## reaction Al(acac)(CH3)2* → Al(acac)(CH3)* + CH3* on Al/Rh-terminated RhAl(110), acac: acetylacetonate
harmonic transition-state theory on rev-vdW-DF2 results
remark: this method missed its lab check on barriers; the saddle has no imaginary mode on a rigid slab; an earlier saddle may be higher
log10(k_1/s⁻¹), forward step, T = 200 °C: 11.1
log10(k_1/s⁻¹), forward step, T = 300 °C: 11.4
log10(k_1/s⁻¹), forward step, T = 400 °C: 11.5
log10 of the reverse reaction rate per site in s⁻¹ at unit coverages and 300 °C: 7.2
log10 of the reactive uptake coefficient per gas-surface collision at T = 300 °C: 0.0

## protolytic elimination of HCl from MoOCl₄ + CH₃OH to form MoO(CH₃O)Cl₃ in the gas phase
ωB97M-V//ωB97X-D3(BJ) results
remark: this method missed its lab check on transition metals' reaction enthalpies
enthalpy change of the reaction at 298 K: -42.2 kJ/mol
Gibbs free energy of reaction at 100 °C and 1 bar: -36.6 kJ/mol
Gibbs free energy of reaction at 200 °C and 1 bar: -35.0 kJ/mol
Gibbs free energy of reaction at 300 °C and 1 bar: -33.4 kJ/mol
Gibbs free energy of reaction at 400 °C and 1 bar: -32.0 kJ/mol

## gas-phase reaction InMe3 + NH3 → InMe2(NH2) + CH4
transition-state theory on PBE0-D3(BJ) results
remark: not checked against measurements; the barrier from the reactants' complex may be much higher
log10(k_obs/s⁻¹) under pseudo-first-order conditions, 100 Pa co-reactant, 200 °C: -4.3
log10(k_obs/s⁻¹) under pseudo-first-order conditions, 100 Pa co-reactant, 300 °C: -3.1
log10(k_obs/s⁻¹) under pseudo-first-order conditions, 100 Pa co-reactant, 400 °C: -2.2

## clean alpha-phase MoO₃(010) substrate after MoCl₅ adsorption, intact molecule, surface coverage 0.77 nm^-2
r2SCAN+rVV10 results
remark: the gap nearly closes, so it's sensitive to the cell and method
Bader net charge on the adsorbed molecule or its fragments: 0.17 e
ΔE_vac on adsorption: 0.08 eV
absolute value of the Hirshfeld magnetic moment on the adsorbate: 0.77 Bohr magnetons

## elementary step CH₃C(CH₃)N* → CH₃C(CH₂)N* + H* at the Al/Ni-terminated (110) surface of NiAl
optB88-vdW//rev-vdW-DF2 results
remark: not checked against measurements
reaction energy with each species adsorbed separately: 0.39 eV

## amorphous In-Ga-Zn oxide (In:Ga:Zn = 1:1:2), O atom (neighbours Zn at 1.87 Å (which has 4 O), Zn at 1.92 Å (4 O), In at 2.12 Å (5 O); 3.22 Å from the defect) at an O vacancy (charge +2; the missing O was bonded to 1 In, 1 Ga and 2 Zn; nearest metals Zn at 2.4 Å, Zn at 2.4 Å, Ga at 2.6 Å, Zn at 3.3 Å and Ga at 3.4 Å)
r2SCAN with a full core hole results
remark: such values missed their lab check; a learned potential made the glass; includes a lasting rearrangement of the glass
shift in the O K-edge absorption threshold with respect to the same atom without the defect: -0.64 eV
O K-edge NEXAFS centroid shift referenced to the same atom without the defect: -0.18 eV

## dipolar dissociation (DD) channel e⁻ + TaF₄(NCO) → F⁻ + [TaF₃(NCO)]⁺ + e⁻ (gas phase)
r2SCAN-D4//ωB97X-D3(BJ) results
remark: not checked against measurements
minimum energy thermochemically required for the reaction at 0 K: 9.83 eV

## gas-phase dissociation ZnEt(NCO) → ZnEt + NCO
PBE0-D3(BJ)//ωB97X-D3(BJ) results
remark: not checked against measurements
bond dissociation energy (BDE) at 0 K: 4.47 eV

## Pt in place of one Si atom 2.7 Å below the Si-terminated hexagonal MoSi2(10-11) surface
rev-vdW-DF2 results
remark: this method missed its lab check on pure metals
formation energy of substitutional Pt on the Si site (referenced to the elemental solids): 0.87 eV
segregation energy E_seg with respect to the same type of site at a depth of 4.5 Å (negative if this site is favoured): -0.38 eV

## gas-phase reaction Si3H8 → Si2H6 + SiH2
transition-state theory on CCSD(T)//ωB97M-V with Lindemann falloff results
remark: the same calculation in ωB97M-V missed its lab check on main-group rates; the saddle lies below the separated products
common logarithm of an upper bound to k in s⁻¹ at 300 °C, N₂ bath gas at 100 Pa: -3.5

## N on Si's site near the interface of Al2O3 on Si(001), depth 3.5 Å in the Si, upper (001) face against Al₂O₃, interface 1
r2SCAN results
remark: one site in one model; includes a wider rearrangement of the stack; the same calculation in HSE06 missed its lab check
ε(+1/0) − E_VBM, Si: 0.30 eV

## clean W(110) surface, reaction [C2H5O]* + HfI4 → I* + [C2H5O]HfI3 at a full inhibitor layer of ethanol (bound by EtOH → C2H5O* + ½ H2; 6.7 per nm²), less one molecule per cell,, 1.48 nm² supercell
rev-vdW-DF2//r2SCAN+rVV10 results
remark: not checked against measurements; the reference layer relaxed to a lower form
energy of the adsorbed products relative to the separated reactants: -1.56 eV

## In-Ga-Zn oxide (amorphous, 1:3:2 metal atomic ratio), O atom (neighbours Ga at 1.83 Å (which has 4 O), Ga at 1.87 Å (5 O), Ga at 1.96 Å (5 O)), no defects, quench #1, broadening = 1 eV, energy calibrated to expt. ZnO peak
LAK with a full core hole on r2SCAN geometries results
remark: not checked against measurements; a learned potential made the glass
oxygen K-edge photoabsorption cross section at peak 1 of 2: 1.17 Mb
oxygen K-edge photoabsorption cross section at peak 2 of 2: 0.86 Mb

## H-terminated Ge(110) (apart from the reaction site), band of the rock of SiH3 bonded to Si (2 modes per cell) at the reacting site after the step Si2H6(g) → Si2H5* + H* (at two bonded surface atoms (bare Ge and bare Ge)), cell area 1.4 nm²
r2SCAN+rVV10 results
remark: not checked against measurements; this method's intensities are noisy on Si and Ge, and weak ones by twofold or more; the product may have lower forms
infrared band strength per cell for out-of-plane polarisation: 9.0 km/mol

## amorphous SiO₂ film surface with an areal OH density of 4.1/nm², reaction O-H* + Hf(MeCp)2Me(OMe) → O-Hf(MeCp)2(OMe)* + CH4 (Hf(MeCp)2Me(OMe) = methoxo(methyl)bis(methylcyclopentadienyl)hafnium) at a full inhibitor layer of bis(dimethylamino)dimethylsilane (bound by SiMe2(NMe2)2 + H* → SiC4H12N* + C2H7N; 2.1 per nm²), less one molecule per cell,, 1.45 nm² slab cell, gas phase at 10 Pa
transition-state theory on HSE06-D3(BJ)//r2SCAN+rVV10 results
remark: not checked against measurements; one patch of a glass that a learned potential made; the reference layer relaxed to a lower form; the slab has a lower form; with estimated vibrations
log10 of net reaction events per site per second at 150 °C, disregarding competing reactions: -5.5
log10 of net reaction events per site per second at 250 °C, disregarding competing reactions: -5.2
log10 of net reaction events per site per second at 350 °C, disregarding competing reactions: -4.9

## gas-phase reaction Mo(cyclo[CH2CHCHCHCHCHCH])(CO)2 + Si(OH)2(OSiH3)2 → MoH(cyclo[CH2CHCHCHCHCHCH])(OSi(OH)(OSiH3)2)(CO)2, second reactant: a molecular model of a geminal silanol; surface modeled: silica
ωB97X-D3(BJ) results
Hirshfeld charge of the molybdenum atom in the product: 0.42 e